SiF4 adsorbate on a tetragonal WSi2(112) slab with Si termination and a pre-existing Si adlayer of 14.5 atoms/nm², cell cross-section 1.24 nm^2 by rev-vdW-DF2 (remark: an adsorbed state may be short-lived; the search may have missed a lower arrangement of the layer) → d_max(F-Si) within the adsorbate 1.58 Å